DFT results

When an O atom (neighbours Ga at 1.95 Å (which has 5 O), Zn at 1.99 Å (4 O), In at 2.13 Å (6 O); 3.48 Å from the defect) at an O vacancy (charge 0; the missing O was bonded to 1 In and 2 Ga; nearest metals In at 1.4 Å, Ga at 2.0 Å, Ga at 2.5 Å, Zn at 3.5 Å and Ga at 3.5 Å) in amorphous In-Ga-Zn-O (In:Ga:Zn = 2:3:1) (broadened by 1 eV, energy scale aligned to the experimental peak of ZnO) is calculated with r2SCAN with a full core hole (remark: such values missed their lab check; a learned potential made the glass), the O K-edge onset energy (σ = 0.25 Mb) is 531.99 eV, the center of mass of the O K-edge XAS spectrum between 528 and 548 eV is 538.28 eV, the location of the 1st of 2 maxima in the O K-edge absorption cross-section is 534.4 eV and the O K-edge absorption peak energy (2nd of 2 peaks) is 539.5 eV. When the reaction OH(surface) + 1/2 Br2(g) → Br(surface) + 1/2 O2(g) + 1/2 H2(g) on OH-covered m-ZrO2(001) with 7.5 nm⁻² bridge-bonded OH, after one-for-one Br-for-OH exchange of 3.7 OH nm⁻² (lateral cell area of 1.07 nm²) is calculated with r2SCAN+rVV10 (remark: not checked against measurements), the mean ΔE_rxn from zero up to this coverage is 1.93 eV. We ran r2SCAN molecular dynamics on one impact of a neutral 25 eV Ar atom on β-Si3N4 (0001) with surface densities of 6.0 F and 6.0 NH per square nanometre (incidence: normal, impact parameters: 0.15 Å (H, 0.7 Å above origin) and 0.52 Å (N, 0.2 Å below origin), slab temperature: 0 K, depth origin: topmost host atom, positive downward) (remark: one trajectory, not a mean) and found that its potential energy gain after 218.7 fs is 7.46 eV and its potential energy gain after 259.7 fs is 7.18 eV. When the recoil ejection of Cu from the surface of bare Cu(100) (kick 25° from the outward normal at a random open azimuth to the Cu atom, which has 8 Cu-Cu bonds to the surface and is outermost, 1.01 nm² cell at 0 K, one trajectory after a recoil of 6.872 eV) is calculated with r2SCAN molecular dynamics (remark: may be off, as the trajectory didn't conserve energy well), the potential energy gain after 117.27 fs is 4.25 eV, the potential energy gain after 146.77 fs is 4.63 eV and the potential energy gain after 177.78 fs is 4.78 eV.